DFT results

When Mo2TaC2 (R-3m, rhombohedral) is calculated with SevenNet-l3i5 (machine-learned potential), the B0 is 288 GPa.
We ran PET-OMat-S (machine-learned potential) on Ag7W (I4/mmm, tetragonal) and found that its B0 is 104 GPa.
Measurements on NbC (Fm-3m) find a bulk modulus of 307 GPa (initial value from lattice parameter compression, shock-based marker pressure scale, high-pressure X-ray diffraction). When rock-salt niobium carbide is calculated with PET-MAD-S 1.6 (machine-learned potential), the B0 is 213 GPa.
When MnRhCoAl (P-43m) is calculated with MACE-MPA-0 (machine-learned potential), the B0 is 186 GPa.
When TiCoPtAl (Pmma) is calculated with SevenNet-0 (machine-learned potential), the B0 is 170 GPa.
When ordered Ag2CdSi0.5Ge0.5Se2Te2 (C2, monoclinic) is calculated with MACE-MPA-0 (machine-learned potential), the B0 is 35 GPa.
We ran PBEsol on ordered Mg0.5Zn0.5La2Ag (R-3m, rhombohedral) and found that its B0 is 50 GPa.
We ran MACE-MPA-0 (machine-learned potential) on ErSb2O4Cl (P4/mmm) and found that its B0 is 89 GPa.
Experiment gives Kr (solid, Fm-3m) a bulk modulus of 3.34 GPa (4 K, piston-cylinder compression). We ran r2SCAN+D3(BJ) on krypton (R-3m, rhombohedral) and found that its B0 is 3 GPa.
When CsFr3BrCl3 (Amm2, orthorhombic) is calculated with PET-MAD-S 1.6 (machine-learned potential), the B0 is 10 GPa.
When PuCsCO5 (P6_3/mmc, hexagonal) is calculated with PBEsol, the B0 is 33 GPa.
Experiment gives W (bcc, Im-3m) a bulk modulus of 323.2 GPa. We ran PBEsol on W (Pm-3n) and found that its B0 is 318 GPa.